rubidium actinium bismuth sulfide (Rb₂AcBiS₄) (#10), P = 4 GPa; DFT (PBEsol); volume: 27.5 Å³ per atom
K2MgZnSTe2 (Cm); DFT (PBEsol); volume: 30.0 Å³ per atom